formula & symmetry & case & method & remark & result \\
\hline
tungsten & Pm-3n, No. 223 & Mn_{W} defect (12-fold site), 1 in 32 & AM05 & - & electronic DOS in a window of about ±0.4 eV centered on the Fermi energy 0.487 states/eV per atom; spin polarization near the Fermi level 5.25 %; total spin moment ms of the cell 0.957 μ_B; maximum spin magnetic moment on a single atom 1.093 μ_B \\
MgHf2Zr & P4mm & - & optB86b-vdW & - & electronic DOS in a window of about ±0.4 eV centered on the Fermi energy 0.918 states/eV per atom \\
Al6As5Sb & Pm & - & r2SCAN & - & a 7.055 Å; length of lattice vector b 4.075 Å; cell length c 9.978 Å \\
4H(a)-tantalum diselenide & - & Cd_{Ta} defect (site 3 of 3), 1 in 12 & BEEF-vdW & - & substitution energy 2.9 eV \\
Ba2YPdO6 & Fm-3m, No. 225 & neutral Ba_{i} defect, 40-atom cell & r²SCAN+SOC & - & electronic DOS in a window of about ±0.4 eV centered on the Fermi energy 0.564 states/eV per atom \\
DyCd & Pm-3m, No. 221 & (1 1 0) face, 10.5 Å film & PBEsol & - & electron work function 3.4 eV \\
Au4Ag4Sn & I4/mmm, No. 139 & - & PBEsol & without LO-TO splitting & highest optical phonon frequency at Γ 148 cm⁻¹ \\
FrNa2SbS4 & I-42m, No. 121 & P_{Sb} defect, 1 in 4 & HSE06 & doubtful: it includes the strain energy of another functional's geometry & substitution energy -0.7 eV \\
BaCaZn2Ge2 & P-3m1, No. 164 & (11-20) face, 4.3 Å film & PBEsol & - & computed electronic band gap 0.0 eV \\
Cu2ZnSnS4 & I-4 & Ge substituting for Zn, 1 in 4 & r2SCAN & - & a 5.439 Å; cell length c 10.96 Å; ⟨d⟩ from the doped site to its 4 NNs 2.574 Å; volume change per atom 2.234 % \\
Mn2Ge & Fmmm, No. 69 & - & optPBE-vdW & - & electronic DOS in a window of about ±0.4 eV centered on the Fermi energy 1.043 states/eV per atom; spin polarization near the Fermi level -7.14 %; maximum spin magnetic moment on a single atom 3.093 μ_B \\
TaRhNiZn & I-4m2, No. 119 & (1 0 0) face, 3.9 Å film & HSE06 & - & computed electronic band gap 0.0 eV \\
wurtz-stannite Ag2ZnSiS4 & - & B_{Si} defect, 1 in 4 & PBEsol & - & substitution energy 1.4 eV \\
RbAgAu2Se2 & C2/m & - & PBEsol & - & volume 29 A^3/atom \\
YScTa2Ir4Sb2P2 & Pm & - & PBEsol & - & reciprocal of the direction-averaged inverse hole effective mass 0.680 m0; energy of mixing ΔE_mix (reference states: YScTa2Ir4Sb4 and YScTa2Ir4P4, both in space group Pm) 37.02 meV per atom \\
Y2ScIrGa3Ge2 & Amm2, No. 38 & - & r²SCAN+SOC & - & volume 19 A^3/atom \\
HgZnSe2 & Pmn2_1, No. 31 & neutral F_{i} defect, 32-atom cell & HSE06 & - & computed widest DOS gap near the Fermi level EF 0.936 eV; computed energy separation between the highest filled and lowest empty states 0.000 eV \\
La2AlGe2 & P4/mbm, No. 127 & neutral V_{Ge} defect, 30-atom cell & r²SCAN+SOC & - & electronic DOS in a window of about ±0.4 eV centered on the Fermi energy 0.486 states/eV per atom \\
ScInS2 & R-3m, No. 166 & Pb_{In} defect, 1 in 7 & SCAN0 & - & computed energy separation between the highest filled and lowest empty states 0.000 eV \\
HfTi4N5 & I4/mmm, No. 139 & - & r²SCAN+SOC & - & electronic DOS in a window of about ±0.4 eV centered on the Fermi energy 0.411 states/eV per atom \\
copper(II) molybdate-III & P-1, No. 2 & (1 0 0) face, 4.6 Å film & r2SCAN & not the ground state & VBM depth below vacuum 5.5 eV \\
NiAs-type NbS & P63/mmc & (11-20) surface, 4.9 Å film & SG4 & - & computed electronic band gap 0.0 eV \\
W2GeSi3 & P2_1/m, No. 11 & neutral V_{W} defect (next to 2 Ge and 8 Si), 24-atom cell & r²SCAN+SOC & - & electronic DOS in a window of about ±0.4 eV centered on the Fermi energy 0.144 states/eV per atom \\
Rh4Sn3As & Pm, No. 6 & Ni_{Rh} defect (next to 1 As, 2 Rh and 5 Sn), 1 in 16 & AM05 & - & electronic DOS in a window of about ±0.4 eV centered on the Fermi energy 0.432 states/eV per atom \\
zinc-blende GaAs & F-43m & Ti substituting for Ga, 1 in 16 & MACE-MPA-0 (machine-learned potential) & - & substitution energy 0.6 eV \\
In3Al2P2N2As & Pm, No. 6 & - & r2SCAN & - & average N nearest-neighbor distance 2.014 Å; average P nearest-neighbor distance 2.373 Å \\
Mg8PdAu2 & Immm, No. 71 & (0 0 1) face, 18.7 Å film & r2SCAN & - & electronic DOS in a window of about ±0.2 eV centered on the Fermi energy 0.379 states/eV per atom \\
AuNbS3 & Cmcm, No. 63 & neutral V_{Au} defect, 30-atom cell, from the pure elements & PBEsol & - & formation enthalpy 0.4 eV \\
Mg4NiCu & P4/mcc, No. 124 & - & TM & - & electronic DOS in a window of about ±0.4 eV centered on the Fermi energy 0.401 states/eV per atom \\
rubidium nickel tribromide & P6_3/mmc, No. 194 & (10-10) face, 12.5 Å film & PBEsol & not the ground state & magnetization M 0.4 Bohr magnetons per atom \\
Ru2Ni3Cu2 & R-3m & (11-20) surface, 3.9 Å film & PBEsol+DMFT & - & highest long-lived on-site d-electron moment in the paramagnetic (PM) phase 0.684 μ_B; highest instantaneous on-site magnetic moment of the d electrons 1.645 μ_B; quasiparticle mass enhancement 3.260 \\
NbW3S4Se4 & P-6m2 & neutral Se vacancy (site 1 of 2), 36-atom cell & GFN1-xTB (tight binding) & doubtful: it relaxed to a cell whose proportions differ from the given one's by over 8% & electronic DOS in a window of about ±0.4 eV centered on the Fermi energy 0.384 states/eV per atom \\